an extra Nb atom in amorphous Cu50Ta50, relaxed from the largest voids, mean over sites by r2SCAN (remark: a learned potential made the glass) → Nb Bader charge at the local minimum 0.50 e, V_Bader(Nb) at the energy minimum 15.8 Å^3, magnetic moment of Nb at rest 0 μ_B, d_NN of Nb at its relaxed site 2.56 Å
Ru₂Al₃ (space group #139), vacancy-mediated migration of niobium, on the Al sublattice, in a pair with one Al vacancy by r2SCAN → Bader charge of Nb in the lowest-energy configuration 1.30 e, m_Nb, lowest-energy state 0 μ_B, defect relaxation volume in the ground state -1.3 Å^3, d_min(Nb-Ru) in the lowest-energy configuration 2.61 Å, d_min(Nb-Al) in the lowest-energy configuration 2.92 Å